Computed values

| crystal | space group | theory | V_MLIP (MLIP-relaxed geometry, not DFT-relaxed) [Å³ per atom] | E_f (MLIP energy and geometry, not DFT-relaxed) [eV/atom] | machine-learned force field energy above the hull of competing phases (MLFF-optimised geometry, not optimised by DFT) [meV/atom] |
|---|---|---|---|---|---|
| TlSnS | P-3m1, no. 164 | a learned potential, on a structure that the potential relaxed and DFT didn't | 32.64 | -0.231 | 133 |
| MgSn8S21 | Cm, no. 8 | a learned potential, on a structure that the potential relaxed and DFT didn't | 27.02 | -0.456 | 78 |
| CaAl3C2N | P63/mmc, no. 194 | a learned potential, on a structure that the potential relaxed and DFT didn't | 12.04 | -0.640 | 96 |
| LiMgPt | P63/mmc, no. 194 | a learned potential, on a structure that the potential relaxed and DFT didn't | 15.69 | -0.504 | 91 |
| BaB3C2N | Cmcm | a learned potential, on a structure that the potential relaxed and DFT didn't | 13.32 | -0.629 | 1 |
| Pt2ZrSe4 | C2/m | a learned potential, on a structure that the potential relaxed and DFT didn't | 20.57 | -0.589 | 276 |
| LaAg3Sb2 | Cmcm, no. 63 | a learned potential, on a structure that the potential relaxed and DFT didn't | 23.18 | -0.439 | 130 |
| Cs4SiI3 | I-43m | a learned potential, on a structure that the potential relaxed and DFT didn't | 50.90 | -1.313 | 59 |